formula, system, method, remark, "minimum activation energy for a single vacancy jump, charge state +2 [eV]"
an O vacancy in amorphous InGaZnO4 (cooled at 3 K/ps), mean over sites, HSE06 (relaxed in HSE06), a learned potential made the glass; not checked against measurements, 0.68